Computed values

[r2SCAN+rVV10] CsIO3 in Pm-3m: ΔE_f = -0.72 eV atom⁻¹; vs lab value: CsIO3 (phase not stated): formation enthalpy = -526.3 kJ/mol (298 K)
[r2SCAN+rVV10] tellurium dioxide in P212121, no. 19: ΔE_f = -1.12 eV atom⁻¹; vs lab value: TeO2 (P41212): formation enthalpy = -77.69 kcal/mol (298 K)
[r2SCAN meta-GGA] GaAl2 in P-6m2: ΔE_f = 0.07 eV atom⁻¹
[r2SCAN+rVV10] Rb4AgAu3 in Im-3m: ΔE_f = -0.13 eV atom⁻¹
[r2SCAN meta-GGA] osmium disilicide in C2/m, no. 12: ΔE_f = -0.41 eV atom⁻¹; vs lab value: OsSi2 (Cmce): formation enthalpy = -24.6 kcal/mol, or -0.356 eV/atom (298 K)
[r2SCAN+rVV10] TlFeSe2 in Fdd2, no. 43: ΔE_f = -0.39 eV atom⁻¹
[r2SCAN meta-GGA] Lu2Rh3Ge in R-3m: ΔE_f = -0.95 eV atom⁻¹
[r2SCAN+rVV10] tetragonal sodium thioantimonate in P-421c, no. 114: ΔE_f = -0.94 eV atom⁻¹